Compound  Case  Method  Remark  Result
AlN  Ta_Al center, total magnetic moment 0 μB for q = +2 and 1 μB for q = +1  HISS  -  generalised configuration coordinate offset ΔQ between the +2 and +1 charge states 1.98 amu^½ Å; maximum ionic displacement between the +2 and +1 charge states 0.12 angstrom
TeZn  Cu_Zn center, total magnetic moment 1 μB for q = 0 and 0 μB for q = -1  DD-r2SCAN  -  generalised configuration coordinate offset ΔQ between the 0 and -1 charge states 1.91 amu^½ Å; maximum ionic displacement between the 0 and -1 charge states 0.06 angstrom
3C-CSi  vanadium atom occupying a silicon lattice site, total magnetic moment 0 μB for q = +1 and 1 μB for q = 0  r²SCAN  -  generalised configuration coordinate offset ΔQ between the +1 and 0 charge states 0.55 amu^½ Å; maximum ionic displacement between the +1 and 0 charge states 0.05 angstrom
baddeleyite (O2Zr)  Cl_O center, O site surrounded by 3 Zr atoms averaging 2.09 Å away, m_tot(q = +3) = 0 μB, m_tot(q = +2) = 1 μB, q = +2 not in its ground-state configuration  HISS  it has rearranged away from the named sites; the same atoms are lower as another defect; one charge is never the lowest (negative U)  generalised configuration coordinate offset ΔQ between the +3 and +2 charge states 5.71 amu^½ Å; maximum ionic displacement between the +3 and +2 charge states 0.78 angstrom